DFT results

Compound	Symmetry	Theory	m_e*[010] [m₀]	Effective electron mass at 13° to the a direction [m₀]
AgNiF5	C2/c	r2SCAN+U	2.5	6.1